## wurtzite AlN, substitutional Fe on the Al site, charge -1, spin 2, about Cs symmetry, nucleus: Al with 4 N at 1.86 to 1.90 Å, 3.05 Å from the atom with the most spin
HSE06 results
quadrupole coupling constant C_Q(²⁷Al): -2.29 MHz
quadrupole asymmetry parameter: 0.28
net spin within the atom's Voronoi cell: 0.006 electrons
PAW-sphere s spin population of the atom: 0.001 electrons
net p-electron spin within the atom's projector augmented-wave sphere: 0.002 electrons
d-projected spin magnetization within the atom's PAW sphere: 0.002 electrons